Simulation summary

hybrid DFT (HSE06) run on oxygen vacancy near the a-Al2O3/a-InGaZnO4 interface, 4.2 Å deep in the a-Al2O3 layer measured from interface 2, bonded to 3 Al (remark: one site in one model; one charge is only metastable; not converged with the cell's size; a lower structure may be missing; this method missed its lab check; includes rebonding) finished: vertical transition level relative to the a-InGaZnO4 valence band maximum, q = +1 → +2 = 1.97 eV, lattice relaxation energy following the vertical +1 → +2 transition = 3.51 eV, offset ΔQ of the potential energy minima in the configuration coordinate diagram, +2/+1 = 21.6 amu^½ Å
hybrid DFT (HSE06) run on V_O near the a-SiO2/a-InGaZnO4 interface, model 2, 4.4 Å deep in the a-InGaZnO4 layer measured from interface 2, bonded to 1 Ga, 1 In and 1 Zn (remark: one site in one model; one charge is only metastable; the defect moves or rebonds away from this site; a nearby site is lower; a lower state of another sort isn't counted; not converged with the cell's size; a lower structure may be missing; this method missed its lab check; includes rebonding) finished: vertical transition level relative to the a-InGaZnO4 valence band maximum, q = +1 → +2 = 1.63 eV, offset ΔQ of the potential energy minima in the configuration coordinate diagram, +2/+1 = 28.2 amu^½ Å